HSE gives the N-Se pair (N_S–Se_S) in 2H-MoS2 a binding energy (positive if they attract) (N_S(0) + Se_S(0) → N_S–Se_S(0)) of 0.03 eV. r²SCAN predicts that Ta2GaC (R3m) has a formation energy of -0.6 eV per atom. r²SCAN+rVV10 gives a self-trapped electron in Bi(HSeO3)(SeO3) (Cc) a trapping energy of 1.14 eV, a level below conduction band of 3.22 eV, a distortion energy of 2.08 eV and a hopping barrier of 0.89 eV. r²SCAN with HSE06 band edges predicts that a Zn vacancy defect (v_Zn) in LiNbO3-type O3TiZn (R3c) (at the defect's most favorable μ limit) has a formation energy with Fermi level in mid gap of 0.85 eV. r²SCAN+rVV10 predicts that the (01-120) surface of Cd5TeS4 (R3m) (ending in Cd5TeS4 over Cd5TeS4) has a mean surface energy of 0.48 J/m² and a mean tensile surface stress averaged over directions of 0.2 N/m. HSE predicts that an O vacancy defect (v_O) in orthorhombic LiCl·H2O (Cmcm) (remark: further charges may be stable) has a transition level above valence band (+2/0) of 2.11 eV and a transition level below conduction band (+2/0) of 4.83 eV. r²SCAN gives tetragonal Co5Ni4(110) surface (I4/mmm) (CoNi2-terminated, with 3 Co beneath) a tensile surface stress averaged over directions of 1.8 N/m. r²SCAN gives the (001) surface of Na2CuV2O4F6·2H2O (P21/c) (ending in H over H and O) an outer atoms move out from slab middle (H) of -0.35 Å.